First-principles data

NbSi6Ta2 (C222) | PET-MAD-S 1.6 (machine-learned potential) | bulk modulus B0: 163 GPa
Cd4SSeTe2 (Pmm2) | MACE-MPA-0 (machine-learned potential) | bulk modulus B0: 39 GPa
Hg4TeS3 (P-43m) | PBEsol+D3(BJ) | bulk modulus B0: 60 GPa
Zn5S3Te2 (C2) | Stillinger-Weber (force field) | bulk modulus B0: 88 GPa